Simulation summary

1. cubic Rh7 Ta1 [Fm-3m], Fe_Rh (next to 12 Rh), sublattice concentration 1/28: r2SCAN+rVV10 (remark: doubtful: it includes the strain energy of another functional's geometry) ΔE_sub -0.23 eV
2. Y6PtIn2 [P-62m], Zr substituting for Y (14-fold site), 1 in 18: HSE06 electronic density of states near the Fermi level (within about 0.4 eV) 0.953 states/eV per atom